Computed values

crystal; symmetry; method; result; experiment
BaGa₂ZrCl₈; P2/m; r2SCAN+rVV10 shifted to the HSE06 gap; "zero-frequency electronic refractive index 1.97; ε∞ 3.88; index of refraction n for 589 nm light 2.07; birefringence Δn at long wavelengths 0.178; Δn(589 nm) 0.269; Abbe no. 11"; -
Nb₂VO₆; P4₂/mnm; r2SCAN+U shifted to the HSE06 gap; "zero-frequency electronic refractive index 3.03; ε∞ 9.18; index of refraction n for 589 nm light 2.11; birefringence Δn at long wavelengths 0.190; Δn(589 nm) 0.622; lowest photon energy with direct absorption coefficient α_dir ≥ 1 μm⁻¹ 0.97 eV"; -
Ba₂AlSbTe₅; Pnma; r2SCAN+rVV10 shifted to the HSE06 gap; "zero-frequency electronic refractive index 2.90; ε∞ 8.43; index of refraction n for 589 nm light 3.62; birefringence Δn at long wavelengths 0.110; Δn(589 nm) 0.262; lowest photon energy with direct absorption coefficient α_dir ≥ 1 μm⁻¹ 2.08 eV"; -
CsK2Sr2Cl7; C2/m; r2SCAN+rVV10 shifted to the HSE06 gap; "zero-frequency electronic refractive index 1.57; ε∞ 2.46; index of refraction n for 589 nm light 1.58; birefringence Δn at long wavelengths 0.013; Δn(589 nm) 0.014; Abbe no. 46"; -
CaMg₅(CO₃)(PO₄)₃(OH); P-1; r2SCAN+rVV10 shifted to the HSE06 gap; "zero-frequency electronic refractive index 1.61; ε∞ 2.59; index of refraction n for 589 nm light 1.62; birefringence Δn at long wavelengths 0.037; Δn(589 nm) 0.039; Abbe no. 82"; refractive index = 1.586 (heneuite, at 589 nm, least principal value)
ZnHfN₂; I-42d; r2SCAN shifted to the HSE06 gap; "zero-frequency electronic refractive index 2.44; ε∞ 5.96; index of refraction n for 589 nm light 2.54; birefringence Δn at long wavelengths 0.046; Δn(589 nm) 0.050; Abbe no. 21"; -
In2O3; Pnma; r2SCAN shifted to the HSE06 gap; "zero-frequency electronic refractive index 2.21; ε∞ 4.88; index of refraction n for 589 nm light 2.41; birefringence Δn at long wavelengths 0.027; Δn(589 nm) 0.080; lowest photon energy with direct absorption coefficient α_dir ≥ 1 μm⁻¹ 1.92 eV"; "In2O3 (Ia-3): electronic permittivity = 3.95; In2O3 (cubic, Tl2O3 type, Ia-3): refractive index = 2.08 (at 589.3 nm)"
GaVF₃; Pm-3m; r2SCAN+U shifted to the HSE06 gap; "zero-frequency electronic refractive index 1.82; ε∞ 3.31; index of refraction n for 589 nm light 1.91; lowest photon energy with direct absorption coefficient α_dir ≥ 1 μm⁻¹ 2.30 eV; calculated absorption threshold measured from the band-gap energy 0.48 eV; lowest photon energy with direct absorption coefficient α_dir ≥ 10 μm⁻¹ 5.28 eV"; -
MgGaBr₃; Pnma; r2SCAN+rVV10 shifted to the HSE06 gap; "zero-frequency electronic refractive index 2.06; ε∞ 4.25; index of refraction n for 589 nm light 2.14; birefringence Δn at long wavelengths 0.033; Δn(589 nm) 0.041; Abbe no. 18"; -
UMoO₆; P2₁/c; r2SCAN shifted to the HSE06 gap; "zero-frequency electronic refractive index 1.98; ε∞ 3.94; index of refraction n for 589 nm light 2.04; birefringence Δn at long wavelengths 0.018; Δn(589 nm) 0.034; Abbe no. 23"; -
MnN₂S₂; P-1; r2SCAN+rVV10 shifted to the HSE06 gap; "zero-frequency electronic refractive index 2.84; ε∞ 8.04; index of refraction n for 589 nm light 2.94; birefringence Δn at long wavelengths 0.753; Δn(589 nm) 0.921; lowest photon energy with direct absorption coefficient α_dir ≥ 1 μm⁻¹ 1.48 eV"; -
BaGe₇N₁₀; Pc; r2SCAN shifted to the HSE06 gap; "zero-frequency electronic refractive index 2.10; ε∞ 4.39; index of refraction n for 589 nm light 2.15; birefringence Δn at long wavelengths 0.032; Δn(589 nm) 0.035; Abbe no. 30"; -
Cs3PdBr5; P4/mbm; r2SCAN+rVV10 shifted to the HSE06 gap; "zero-frequency electronic refractive index 1.81; ε∞ 3.27; index of refraction n for 589 nm light 1.87; birefringence Δn at long wavelengths 0.076; Δn(589 nm) 0.094; Abbe no. 14"; -
Ca₂CrSbO₆; P2₁/c; r2SCAN+U shifted to the HSE06 gap; "zero-frequency electronic refractive index 1.97; ε∞ 3.88; index of refraction n for 589 nm light 2.01; birefringence Δn at long wavelengths 0.009; Δn(589 nm) 0.009; Abbe no. 34"; -
AgMgP₂O₇; C2; r2SCAN shifted to the HSE06 gap; "zero-frequency electronic refractive index 1.96; ε∞ 3.85; index of refraction n for 589 nm light 2.53; birefringence Δn at long wavelengths 0.428; Δn(589 nm) 1.141; lowest photon energy with direct absorption coefficient α_dir ≥ 1 μm⁻¹ 2.26 eV"; -
Pb₂Bi₂Se₂S₃; P-3m1; r2SCAN+rVV10 shifted to the HSE06 gap; "zero-frequency electronic refractive index 3.78; ε∞ 14.3; index of refraction n for 589 nm light 4.68; birefringence Δn at long wavelengths 0.118; Δn(589 nm) 0.471; lowest photon energy with direct absorption coefficient α_dir ≥ 1 μm⁻¹ 1.46 eV"; -
CaCoFeF6; P42nm; r2SCAN+U shifted to the HSE06 gap; "zero-frequency electronic refractive index 1.50; ε∞ 2.26; index of refraction n for 589 nm light 1.52; birefringence Δn at long wavelengths 0.017; Δn(589 nm) 0.017; Abbe no. 66"; -
NaZnHP₂O₇; P-1; r2SCAN shifted to the HSE06 gap; "zero-frequency electronic refractive index 1.61; ε∞ 2.60; index of refraction n for 589 nm light 1.62; birefringence Δn at long wavelengths 0.044; Δn(589 nm) 0.045; Abbe no. 81"; -
CsBeH₃; C2/m; r2SCAN shifted to the HSE06 gap; "zero-frequency electronic refractive index 1.64; ε∞ 2.70; index of refraction n for 589 nm light 1.67; birefringence Δn at long wavelengths 0.045; Δn(589 nm) 0.050; Abbe no. 35"; -
BaAlSi₄O₃N₅; Cmc2₁; r2SCAN shifted to the HSE06 gap; "zero-frequency electronic refractive index 1.83; ε∞ 3.35; index of refraction n for 589 nm light 1.86; birefringence Δn at long wavelengths 0.054; Δn(589 nm) 0.060; Abbe no. 46"; -
AgScS₂; R3m; r2SCAN shifted to the HSE06 gap; "zero-frequency electronic refractive index 2.62; ε∞ 6.87; index of refraction n for 589 nm light 2.86; birefringence Δn at long wavelengths 0.112; Δn(589 nm) 0.127; lowest photon energy with direct absorption coefficient α_dir ≥ 1 μm⁻¹ 3.16 eV"; -
breathing pyrochlore CuInCr₄S₈; -; r2SCAN shifted to the HSE06 gap; "zero-frequency electronic refractive index 2.93; ε∞ 8.57; index of refraction n for 589 nm light 3.43; lowest photon energy with direct absorption coefficient α_dir ≥ 1 μm⁻¹ 1.86 eV; calculated absorption threshold measured from the band-gap energy 0.01 eV; lowest photon energy with direct absorption coefficient α_dir ≥ 10 μm⁻¹ 2.44 eV"; -
Cs₃BiF₆; P2₁/c; r2SCAN shifted to the HSE06 gap + spin-orbit coupling; "zero-frequency electronic refractive index 1.56; ε∞ 2.44; index of refraction n for 589 nm light 1.58; birefringence Δn at long wavelengths 0.004; Δn(589 nm) 0.004; Abbe no. 41"; -
C₂₁H₁₅ClO; Cc; r2SCAN+rVV10 shifted to the HSE06 gap; "zero-frequency electronic refractive index 1.96; ε∞ 3.83; index of refraction n for 589 nm light 2.14; birefringence Δn at long wavelengths 0.713; Δn(589 nm) 1.047; lowest photon energy with direct absorption coefficient α_dir ≥ 1 μm⁻¹ 2.92 eV"; -
NaBe₂GaF₈; C2/m; r2SCAN shifted to the HSE06 gap; "zero-frequency electronic refractive index 1.36; ε∞ 1.85; index of refraction n for 589 nm light 1.36; birefringence Δn at long wavelengths 0.007; Δn(589 nm) 0.007; Abbe no. 120"; -
PtSeS; P2₁/m; r2SCAN+rVV10 shifted to the HSE06 gap; "zero-frequency electronic refractive index 4.08; ε∞ 16.6; index of refraction n for 589 nm light 5.14; birefringence Δn at long wavelengths 0.533; Δn(589 nm) 2.221; lowest photon energy with direct absorption coefficient α_dir ≥ 1 μm⁻¹ 1.21 eV"; -
Li3Ba2USe6; C2/m; r2SCAN+rVV10 shifted to the HSE06 gap; "zero-frequency electronic refractive index 2.37; ε∞ 5.62; index of refraction n for 589 nm light 2.64; birefringence Δn at long wavelengths 0.031; Δn(589 nm) 0.046; lowest photon energy with direct absorption coefficient α_dir ≥ 1 μm⁻¹ 2.40 eV"; -
GaUCl₆; C2/m; r2SCAN+rVV10 shifted to the HSE06 gap; "zero-frequency electronic refractive index 2.07; ε∞ 4.27; index of refraction n for 589 nm light 2.35; birefringence Δn at long wavelengths 0.275; Δn(589 nm) 0.686; lowest photon energy with direct absorption coefficient α_dir ≥ 1 μm⁻¹ 2.29 eV"; -
Ca₁₁Si₉As₁₆; P1; r2SCAN shifted to the HSE06 gap; "zero-frequency electronic refractive index 3.22; ε∞ 10.3; index of refraction n for 589 nm light 3.84; birefringence Δn at long wavelengths 0.245; Δn(589 nm) 0.398; lowest photon energy with direct absorption coefficient α_dir ≥ 1 μm⁻¹ 1.45 eV"; -
NaSr₃MoO₆; C2/c; r2SCAN+U shifted to the HSE06 gap; "zero-frequency electronic refractive index 2.06; ε∞ 4.24; index of refraction n for 589 nm light 1.88; birefringence Δn at long wavelengths 0.029; Δn(589 nm) 0.319; lowest photon energy with direct absorption coefficient α_dir ≥ 1 μm⁻¹ 1.78 eV"; -
MgNi2O4; Cm; r2SCAN+U shifted to the HSE06 gap; "zero-frequency electronic refractive index 2.63; ε∞ 6.90; index of refraction n for 589 nm light 3.12; birefringence Δn at long wavelengths 0.235; Δn(589 nm) 0.501; lowest photon energy with direct absorption coefficient α_dir ≥ 1 μm⁻¹ 1.78 eV"; -
Li2Mg2US6; C2/m; r2SCAN shifted to the HSE06 gap; "zero-frequency electronic refractive index 2.45; ε∞ 5.99; index of refraction n for 589 nm light 2.69; birefringence Δn at long wavelengths 0.146; Δn(589 nm) 0.232; lowest photon energy with direct absorption coefficient α_dir ≥ 1 μm⁻¹ 2.55 eV"; -